Simulation summary

compound	symmetry	system	theory	remark	surface formation energy [J/m2]
TaNbSn	I4mm	(100) surface, 8.8 Å film	HISS+SOC	doubtful: it includes the strain energy of another functional's geometry	2.5